Computed values

According to r²SCAN, tetragonal strontium yttrium oxide Sr3Y2O6 in I4/mmm has a mean electron effective mass of 0.42 electron masses.